Calculated properties

Mo4WRu in P4/mmm | r²SCAN | ρλ along the c-axis 13.94 10⁻¹⁶ Ω m²
ZnTiTa in P4/nmm | r²SCAN | ρλ along the c-axis 30.30 10⁻¹⁶ Ω m²
SrLaAg2P2 in P-3m1 | r²SCAN | ρλ along the c-axis 85.90 10⁻¹⁶ Ω m²
cobalt distannide in I4/mcm | GGA-PBEsol | ρλ along the c-axis 19.79 10⁻¹⁶ Ω m²
CaCo2SiGe in I4mm | r²SCAN | ρλ along the c-axis 13.77 10⁻¹⁶ Ω m²
Si3C2Ge in I-4m2 | GGA-PBEsol | ρλ along the c-axis 75.38 10⁻¹⁶ Ω m²
yttrium nickel borocarbide in I4/mmm | r²SCAN | ρλ along the c-axis 10.71 10⁻¹⁶ Ω m²
Ca3In2Al in P4/mmm | r²SCAN | ρλ along the c-axis 13.50 10⁻¹⁶ Ω m²
V2RhGa in P4/mmm | r²SCAN | ρλ along the c-axis 9.315 10⁻¹⁶ Ω m²
Ti2ZrZn3 in P4/mmm, on the lattice of Ti2NbZn3 | r²SCAN | ρλ along the c-axis 18.25 10⁻¹⁶ Ω m²
HfAuAg in I4mm | GGA-PBEsol | ρλ along the c-axis 43.56 10⁻¹⁶ Ω m²
GeSiC in P3m1, at 3 GPa | GGA-PBEsol | ρλ along the c-axis 18.21 10⁻¹⁶ Ω m²